Calculated properties

* substitutional Si on the Al site at the Σ3 (111)[1-10] symmetric tilt grain boundary of CsCl-type NiAl, Al-site substitution at the loosest site, GB area per solute 0.57 nm²: r2SCAN (remark: not checked against measurements) segregation energy relative to a substitutional site in bulk NiAl (negative = favorable segregation) 0.33 eV